Computed values

[HSE06 on r²SCAN+rVV10 geometries] slab model of the antipolar orthorhombic Pbca ZrO2 (100) surface (free-standing, 4 cation layers), pristine surface, indexed using lattice parameters 10.1, 5.3 and 5.1 Å (remark: not checked against measurements; it may have no barrier to the lower form; only metastable): E_surf (mean of both faces) = 1.74 J/m2, energy measured from that of the bulk P21/c monoclinic structure = 783.5 meV per cation, magnitude of the vacuum-level offset between the two faces = 0.00 eV